Task: estimate the transition-state theory on r2SCAN+rVV10 (no better than guessing on published processes) result for the initial uptake of bis(acetylacetonato)dicarbonylruthenium with no inhibitor on MoO3 (amorphous, OH: 4.1 nm⁻², Mo native oxide model) vs SiO2 (amorphous, OH: 4.1 nm⁻²) (10 Pa precursor partial pressure) (remark: this method missed its lab check on sticking probabilities; first steps on ideal surfaces, not a film's selectivity; one patch of a glass that a learned potential made; the limits are for a further step that takes 1 s or no time; the slab has a lower form; this approach missed its lab check on selectivity; uptake on SiO2 is rough; uptake on oxidised Mo is rough).
Answer: lower limit of log10 of the uptake rate on oxidized Mo over that on SiO2 at 150 °C 1.8 and upper limit of the common logarithm of the ratio of the uptake rate on oxidized molybdenum to that on SiO2 at 150 °C 6.9